Calculations on the reaction Cl* + HfCp(NMe2)3 → NMe2* + Hf(C5H5)Cl(NMe2)2 (HfCp(NMe2)3 = (cyclopentadienyl)tris(dimethylamido)hafnium) on chlorinated monoclinic HfO2(-111) slab with a terminal Cl density of 2.3 nm⁻² and a bridging Cl density of 6.9 nm⁻² (1.31 nm² cell, gas at 10 Pa) with transition-state theory on r²SCAN+rVV10 (remark: this method missed its lab check on sticking probabilities; includes the strain of a crowded layer) yield a log10 of the net turnover frequency in s⁻¹ at 150 °C, neglecting competing reactions of -19.4, a log10 of the net turnover frequency in s⁻¹ at 250 °C, neglecting competing reactions of -16.5, a log10 of the net turnover frequency in s⁻¹ at 350 °C, neglecting competing reactions of -14.5 and a log10 of the net turnover frequency in s⁻¹ at 450 °C, neglecting competing reactions of -13.0.
With transition-state theory on rev-vdW-DF2//r²SCAN+rVV10, we obtain for the reaction [C7H7N]H* + Ru(EtCp)2 → [C7H7N]Ru(EtCp)* + EtCpH (Ru(EtCp)2 = bis(ethylcyclopentadienyl)ruthenium) at a full inhibitor layer of p-toluidine (bound by toluidine → C7H8N* + ½ H2; 1.9 per nm²) on clean Ru(0001) (1.57 nm² cell, gas at 10 Pa) (remark: not checked against measurements; with estimated vibrations) a log10 of the net turnover frequency in s⁻¹ at 150 °C, neglecting competing reactions of -24.4, a log10 of the net turnover frequency in s⁻¹ at 250 °C, neglecting competing reactions of -20.1 and a log10 of the net turnover frequency in s⁻¹ at 350 °C, neglecting competing reactions of -17.1.
Calculations on the reaction Ru(EtCp)(NC4H4) → Ru(NC4H4)* + EtCp* (Ru(EtCp)(NC4H4) = (ethylcyclopentadienyl)(pyrrolyl)ruthenium) on bare TiN(100) (1.16 nm² cell, gas at 10 Pa) with transition-state theory on rev-vdW-DF2//r²SCAN+rVV10 (remark: this method missed its lab check on sticking probabilities; a lower, reacted state exists; crowded by its periodic images; the product can fall back, so it assumes a further step that takes 1 s; with estimated vibrations) yield a log10 of the net turnover frequency in s⁻¹ at 150 °C, neglecting competing reactions of -15.8, a log10 of the net turnover frequency in s⁻¹ at 250 °C, neglecting competing reactions of -10.2, a log10 of the net turnover frequency in s⁻¹ at 350 °C, neglecting competing reactions of -7.5 and a log10 of the net turnover frequency in s⁻¹ at 450 °C, neglecting competing reactions of -6.4.
With transition-state theory on optB88-vdW//r²SCAN+rVV10, we obtain for the reaction Ru(tmm)(CO)3 → Ru(tmm)(CO)2* + CO (Ru(tmm)(CO)3 = tricarbonyl(trimethylenemethane)ruthenium) at a full inhibitor layer of 3-hexyne (bound by hexyne + H* → C6H11*; 2.8 per nm²) on wurtzite CoO(0001) with 5.7 bridging OH per nm² (a model of cobalt's native oxide) (1.40 nm² cell, gas at 10 Pa) (remark: not checked against measurements; from a constrained structure, not a true saddle; the final products' energy is unknown; this method nearly closes the oxide's gap; with estimated vibrations) a log10 of the net turnover frequency in s⁻¹ at 150 °C, neglecting competing reactions of -43.8, a log10 of the net turnover frequency in s⁻¹ at 250 °C, neglecting competing reactions of -35.5 and a log10 of the net turnover frequency in s⁻¹ at 350 °C, neglecting competing reactions of -29.9.
Calculations on the reaction HfCp2Me2 → C12H15Hf* + H* (by C-H scission; HfCp2Me2 = bis(cyclopentadienyl)dimethylhafnium) on clean Mo(110) (1.12 nm² cell, gas at 10 Pa) with transition-state theory on optB88-vdW//r²SCAN+rVV10 (remark: r2SCAN+rVV10 missed its lab check on sticking probabilities; a lower path may exist; other bonds change too; the adsorbed molecule has a nearly broken bond; the saddle may be that of another motion; with estimated vibrations) yield a log10 of the net turnover frequency in s⁻¹ at 150 °C, neglecting competing reactions of 3.2, a log10 of the net turnover frequency in s⁻¹ at 250 °C, neglecting competing reactions of 4.0, a log10 of the net turnover frequency in s⁻¹ at 350 °C, neglecting competing reactions of 4.0 and a log10 of the net turnover frequency in s⁻¹ at 450 °C, neglecting competing reactions of 3.4.
Calculations on the reaction HfCpCl3 → C5H4Cl3Hf* + H* (by C-H scission, with the H going to the surface's N; HfCpCl3 = trichloro(cyclopentadienyl)hafnium) on bare cubic TaN(100), distorted (1.54 nm² cell, gas at 10 Pa) with transition-state theory on rev-vdW-DF2//r²SCAN+rVV10 (remark: this method missed its lab check on sticking probabilities; a structure isn't fully relaxed; its electronic state is in doubt; the ideal slab's distortion is peculiar to this cell; the product can fall back, so it assumes a further step that takes 1 s; with estimated vibrations) yield a log10 of the net turnover frequency in s⁻¹ at 150 °C, neglecting competing reactions of -6.0, a log10 of the net turnover frequency in s⁻¹ at 250 °C, neglecting competing reactions of -4.8, a log10 of the net turnover frequency in s⁻¹ at 350 °C, neglecting competing reactions of -3.9 and a log10 of the net turnover frequency in s⁻¹ at 450 °C, neglecting competing reactions of -3.2.
Calculations on the reaction C2H5S2* → C2H5S* + S* at a full inhibitor layer of 1,2-ethanedithiol (bound by ethanedithiol → C2H5S2* + ½ H2; 6.1 per nm²) on bare Cu(111) (1.48 nm² cell) with transition-state theory on r²SCAN+rVV10 (remark: this method missed its lab check on layers' densities and losses; a surface atom is also pulled from its site; the product can fall back, so it assumes a further step that takes 1 s; the products may lie far above their lowest places; with estimated vibrations) yield a log10 of the net turnover frequency in s⁻¹ at 150 °C, neglecting competing reactions of -8.9, a log10 of the net turnover frequency in s⁻¹ at 250 °C, neglecting competing reactions of -7.2, a log10 of the net turnover frequency in s⁻¹ at 350 °C, neglecting competing reactions of -6.1 and a log10 of the net turnover frequency in s⁻¹ at 450 °C, neglecting competing reactions of -5.3.
Calculations on the reaction AlHMe2 → AlC2H6* + H* (AlHMe2 = hydridodimethylaluminium) at a full inhibitor layer of (dimethylamino)trimethylsilane (bound by SiMe3(NMe2) + H* → SiC3H9* + C2H7N; 2.8 per nm²), less one molecule per cell, on a-SiO2 (4.1 OH/nm²) (1.45 nm² cell, gas at 10 Pa) with transition-state theory on r²SCAN+rVV10 (remark: not checked against measurements; one patch of a glass that a learned potential made; the product can fall back, so it assumes a further step that takes 1 s; the slab has a lower form; with estimated vibrations) yield a log10 of the net turnover frequency in s⁻¹ at 150 °C, neglecting competing reactions of -0.3, a log10 of the net turnover frequency in s⁻¹ at 250 °C, neglecting competing reactions of -1.7 and a log10 of the net turnover frequency in s⁻¹ at 350 °C, neglecting competing reactions of -3.7.
Calculations on the reaction HfCp2Me2 → Hf(C5H5)2Me* + Me* (HfCp2Me2 = bis(cyclopentadienyl)dimethylhafnium) at a full inhibitor layer of aniline (bound by aniline → C6H6N* + ½ H2; 2.7 per nm²) on clean W(110) (1.48 nm² cell, gas at 10 Pa) with transition-state theory on rev-vdW-DF2//r²SCAN+rVV10 (remark: not checked against measurements; from a constrained structure, not a true saddle; its electronic state is in doubt; the final products' energy is unknown; with estimated vibrations) yield a log10 of the net turnover frequency in s⁻¹ at 150 °C, neglecting competing reactions of -32.3, a log10 of the net turnover frequency in s⁻¹ at 250 °C, neglecting competing reactions of -26.9 and a log10 of the net turnover frequency in s⁻¹ at 350 °C, neglecting competing reactions of -23.2.
Calculations on the reaction RuCp2 → Ru(C5H5)* + C5H5* (RuCp2 = bis(cyclopentadienyl)ruthenium) on H/Si0.5Ge0.5(100)-(2×1) (two H per dimer, one on each atom) (1.22 nm² cell, gas at 10 Pa) with transition-state theory on optB88-vdW//r²SCAN+rVV10 (remark: r2SCAN+rVV10 missed its lab check on sticking probabilities; a lower path may exist; one random arrangement of the alloy; other bonds change too; the product can fall back, so it assumes a further step that takes 1 s; the saddle covers only part of the step; with estimated vibrations) yield a log10 of the net turnover frequency in s⁻¹ at 150 °C, neglecting competing reactions of -26.5, a log10 of the net turnover frequency in s⁻¹ at 250 °C, neglecting competing reactions of -23.9, a log10 of the net turnover frequency in s⁻¹ at 350 °C, neglecting competing reactions of -22.0 and a log10 of the net turnover frequency in s⁻¹ at 450 °C, neglecting competing reactions of -20.7.
Calculations on the reaction Mo(CO)6 → Mo(CO)5* + CO at a full inhibitor layer of octylphosphonic acid (bound by OctPO3H2 → OctPO3H2*; 4.5 per nm²) on a-Al2O3 (7.2 OH/nm²) (1.11 nm² cell, gas at 10 Pa) with transition-state theory on HSE06-D3(BJ)//r²SCAN+rVV10 (remark: not checked against measurements; a structure isn't fully relaxed; from a constrained structure, not a true saddle; one patch of a glass that a learned potential made; the final products' energy is unknown; the reference layer relaxed to a lower form; the slab has a lower form; with estimated vibrations) yield a log10 of the net turnover frequency in s⁻¹ at 150 °C, neglecting competing reactions of -80.2, a log10 of the net turnover frequency in s⁻¹ at 250 °C, neglecting competing reactions of -64.9 and a log10 of the net turnover frequency in s⁻¹ at 350 °C, neglecting competing reactions of -54.5.
Calculations on the reaction O-H* + Mo(MeCp)(CO)2(NO) → O-Mo(CO)2(NO)* + MeCpH (Mo(MeCp)(CO)2(NO) = dicarbonyl(methylcyclopentadienyl)(nitrosyl)molybdenum) on a-MoO3 surface (4.1 OH nm⁻²) representing the native oxide of molybdenum (1.46 nm² cell, gas at 10 Pa) with transition-state theory on rev-vdW-DF2//r²SCAN+rVV10 (remark: this method missed its lab check on sticking probabilities; a higher saddle may lie on the way; a lower path may exist; a spin crossing wasn't calculated; a structure isn't fully relaxed; one patch of a glass that a learned potential made; with estimated vibrations) yield a log10 of the net turnover frequency in s⁻¹ at 150 °C, neglecting competing reactions of -7.1, a log10 of the net turnover frequency in s⁻¹ at 250 °C, neglecting competing reactions of -6.3, a log10 of the net turnover frequency in s⁻¹ at 350 °C, neglecting competing reactions of -5.6 and a log10 of the net turnover frequency in s⁻¹ at 450 °C, neglecting competing reactions of -5.2.